First-principles data

Within revTPSS, intermetallic FeCo3 (#187) is found to have a net moment of 1.82 μB/atom. Within r²SCAN, intermetallic YFe2Al (#166) is found to have a net moment of 0.00 μB/atom. B2 PdCu (Pm-3m) was studied in r²SCAN, where its net moment equals 0.00 μB/atom. Within r²SCAN, Ca4N2ClF (#166) is found to have a net moment of 0.00 μB/atom.